First-principles data

Task: estimate the LC-ωPBE result for Cs₆Na₃Ir₃O₂Cl₁₆ (space group #2) (well-separated dopants).
Answer: theoretical max. energy gap near E_F 8.013 eV, theoretical gap between the highest occupied and lowest unoccupied levels 8.013 eV, total magnetic moment per cell 2 μ_B and maximum local spin moment 0.571 μ_B

Q: What does MS-B86bl give for a neutral Bi antisite on the Sc site (Bi_Sc) in ScBi₃S₆ (scandium bismuth sulfide) (space group #11) (40-atom supercell, elemental reference states) (remark: doubtful: it includes the strain energy of another functional's geometry)?
A: The formation energy E_f is 3.89 eV.

Task: estimate the HSE06+D3(BJ) result for P substituting for Sb (P_Sb) in Bi₂Sb₂STe₅ (space group #2) (1 out of 6).
Answer: ΔE_sub 1.02 eV

Task: estimate the PBEsol result for I substituting for Se (I_Se) (site 2 of 2) in Zn₄SSeTe₂ (space group #160) (1 out of 6).
Answer: ΔE_sub 1.55 eV

Task: estimate the HSE06 result for Hg substituting for In (Hg_In) (9-fold site) in LaPtIn₃ intermetallic (space group #107) (1 out of 15).
Answer: near-Fermi-level density of states (DOS, window half-width ≈ 0.4 eV) 0.398 states/eV per atom

Q: What does PBEsol give for Ir substituting for Si (Ir_Si) in reidite (ZrSiO₄) (doped with 25% iridium)?
A: The total magnetic moment per cell is 1 μ_B and the maximum local spin moment is 0.600 μ_B.

Task: estimate the HSE06 result for a neutral H interstitial in BaSrAl4O8 (space group Imm2) (28-atom cell).
Answer: theoretical max. energy gap near E_F 4.512 eV, theoretical gap between the highest occupied and lowest unoccupied levels 0.793 eV, total magnetic moment per cell 1 μ_B and maximum local spin moment 0.107 μ_B

Task: estimate the PBEsol result for the (010) surface of CaPtSi (space group Pnma) (8.7 Å film).
Answer: near-Fermi-level density of states (DOS, window half-width ≈ 0.2 eV) 0.464 states/eV per atom

Task: estimate the r²SCAN+SOC result for a neutral P vacancy (V_P) (4-fold site) in Sr₂ScPd₇P₃ (strontium scandium palladium phosphide) (space group #119) (supercell of 26 atoms).
Answer: near-Fermi-level density of states (DOS, window half-width ≈ 0.4 eV) 0.408 states/eV per atom

Q: What does LAK give for a neutral Sr antisite on the Pb site (Sr_Pb) in SrYPb₆ intermetallic (space group #225) (supercell of 32 atoms)?
A: The near-Fermi-level density of states (DOS, window half-width ≈ 0.4 eV) is 0.423 states/eV per atom.

Q: What does PBEsol give for Ir substituting for Ge (Ir_Ge) in GeS₂ (space group #122) (1 out of 10)?
A: The ΔE_sub is 2.25 eV.

Task: estimate the TM result for Mg substituting for Ca (Mg_Ca) in BaCaPt₂Ga₂ intermetallic (space group #164) (1 out of 4) (remark: doubtful: it includes the strain energy of another functional's geometry).
Answer: ΔE_sub 0.20 eV

Task: estimate the HSE06 result for Sc substituting for Mg (Sc_Mg) in AlB2-type MgB₂ (1 out of 24).
Answer: near-Fermi-level density of states (DOS, window half-width ≈ 0.4 eV) 0.177 states/eV per atom

Q: What does SevenNet-l3i5 (machine-learned potential) give for Ti4SnTe8 (space group F-43m)?
A: The average volume per atom is 29.4 Å³/atom.

Task: estimate the PBEsol result for Mg₄SiGeO₈ (space group #156).
Answer: static dielectric constant κ 8.3

Q: What does r²SCAN+rVV10 give for a neutral Te vacancy (V_Te) (site 1 of 4) in W₂MoSe₂Te₄ (space group #156) (supercell of 36 atoms)?
A: The theoretical max. energy gap near E_F is 0.320 eV and the theoretical gap between the highest occupied and lowest unoccupied levels is 0.320 eV.

Q: What does PBEsol give for TiNb₂Si₃Ge₃ (space group #5)?
A: The near-Fermi-level density of states (DOS, window half-width ≈ 0.4 eV) is 0.304 states/eV per atom, the G_VRH is 128.9 GPa, the VRH-averaged elastic modulus E is 305.8 GPa, the Γ-point frequency of the computational cell's topmost phonon branch is 358.0 cm^-1, the alloy formation enthalpy from the C222 parent compounds TiNb₂Ge₆ and TiNb₂Si₆ is 20.48 meV per atom and the ν_VRH is 0.186.

Q: What does LDA give for Cd₂Ge₂AsP₃ (space group #5)?
A: The effective mass of electrons is 0.05 m_e.

Q: What does PBEsol give for the zircon-type EuCrO₄ (100) surface (10.9 Å thick)?
A: The surface energy γ is 0.39 J/m2.

Task: estimate the LDA result for Ga substituting for In (Ga_In) in Ti₂InN (titanium indium nitride) (space group #166) (1 out of 7) (remark: doubtful: it includes the strain energy of another functional's geometry).
Answer: ΔE_sub -0.31 eV

Task: estimate the r²SCAN+SOC result for a neutral Ru antisite on the Ir site (Ru_Ir) in WMoRu₄Ir₂ intermetallic (space group #38) (supercell of 32 atoms).
Answer: near-Fermi-level density of states (DOS, window half-width ≈ 0.4 eV) 0.711 states/eV per atom

Q: What does LDA give for the (101̄0) surface of Rb₂LiCrBr₆ (rubidium lithium chromium bromide) (space group #164) (18.9 Å thick) (remark: doubtful: it includes the strain energy of another functional's geometry)?
A: The surface energy γ is 0.18 J/m2.

Task: estimate the optB88-vdW result for Ca₆ZnGa intermetallic (space group #139).
Answer: near-Fermi-level density of states (DOS, window half-width ≈ 0.4 eV) 0.857 states/eV per atom

Task: estimate the PET-OMat-S (machine-learned potential) result for PbSnTe₂ (lead tin telluride) (space group #160).
Answer: ΔE_f -0.32 eV atom⁻¹

Q: What does PBEsol give for Ge substituting for Pd (Ge_Pd) in B2 PdAl (space group #221) (1 out of 16)?
A: The near-Fermi-level density of states (DOS, window half-width ≈ 0.4 eV) is 0.302 states/eV per atom.

Q: What does PBEsol give for the (100) surface of In5Cl3I2 (space group C2/m) (12.7 Å film)?
A: The E_vac − E_CBM is 3.35 eV.

Task: estimate the BEEF-vdW result for a neutral Ti vacancy in ScTiPd2 (space group P4/mmm) (32-atom cell).
Answer: near-Fermi-level density of states (DOS, window half-width ≈ 0.4 eV) 1.102 states/eV per atom

Task: estimate the HSEsol result for the (100) surface of CuBiS2 (space group Fdd2) (7.6 Å film).
Answer: E_vac − E_CBM 3.11 eV

Q: What does vdW-DF2 give for YSi₃ (yttrium silicide) (space group #139)?
A: The near-Fermi-level density of states (DOS, window half-width ≈ 0.4 eV) is 0.400 states/eV per atom.

Task: estimate the r2SCAN result for a neutral Cu interstitial (Cuᵢ) in CdHgS₂ (cadmium mercury sulfide) (space group #122) (32-atom supercell, elemental reference states).
Answer: formation energy E_f 1.33 eV

Task: estimate the PBEsol result for the (112̄0) surface of BaMoF₆ (barium molybdenum fluoride) (space group #166) (3.7 Å thick).
Answer: surface energy γ 0.19 J/m2

Task: estimate the LDA result for In substituting for Ag (In_Ag) in Mg₁₃Ag₂ intermetallic (space group #2) (1 out of 6) (remark: doubtful: it includes the strain energy of another functional's geometry).
Answer: ΔE_sub 0.27 eV